First-principles data

* Nb3Au2, (110) film, about 10 Å thick, with V for the outermost Nb: DFT-r2SCAN work function 4.58 eV
* UO2F2 (uranium difluoride dioxide) in R-3m, 2D slab, 4 layers: r²SCAN+rVV10+SOC cleavage energy 0.22 J/m²
* Sr2Au3Ga6 in P-62m, (10-10) surface, 20.3 Å film: DFT-r2SCAN work function 3.42 eV
* SiTe (silicon monotelluride) in Cmc2_1, 2D slab, 3 layers: optPBE-vdW electron affinity 4.36 eV
* Be2Hf in P6/mmm, Li_{Be}, 1 in 24: DFT-PBEsol substitution energy 1.73 eV
* HfSi2C3 in Imm2: r²SCAN+rVV10 computed widest gap near the Fermi level 0.702 eV, computed gap between filled and empty levels 0.702 eV
* Sr3Bi2 (tristrontium dibismuthide) in R-3: DFT-PBEsol bulk modulus 29 GPa
* Hf4N5 in I4/m, neutral Vac_{N} (5-fold site), 36-atom cell: HSE12 density of states within about 0.4 eV of the Fermi level 0.158 states/eV per atom
* LaYO4 in Cm: MACE-MPA-0 (machine-learned potential) (remark: without LO-TO splitting) highest zone-center phonon frequency 859 cm⁻¹
* ZnCdSb2Te4Cl2 in C2/m: HISS volume 30.7 Å³ per atom
* InGa2Al3Sb2P4 in P1: mBJ hole mass (harmonic mean over directions) 0.388 m_e
* MgCd6ZnSe8 in P-42m, Sb substituting for Se (next to 3 Cd and 1 Mg), 1 in 16: r²SCAN+D4 (remark: doubtful) substitution energy 2.67 eV
* RuGaO4, film with its surfaces parallel to the (001) planes, about 8 Å thick ({101} on the underlying tetragonal axes): v2-sregTM work function 6.05 eV
* PtS (platinous sulfide) in P4_2/m, Mg_{Pt} (site 3 of 3), 1 in 16: MACE-MPA-0 (machine-learned potential) substitution energy -1.62 eV
* BaMg2AgZn in I4mm, (100) surface, 6.8 Å film: DFT-r2SCAN mean distance to the nearest neighbour 2.899 Å, distance between the film's outermost nuclei 4.450 Å, shortest distance between two atoms 2.671 Å
* In3Ga2P5 in I-4m2, (100) surface, 4.0 Å film: DFT-HSE06 ionization potential 5.76 eV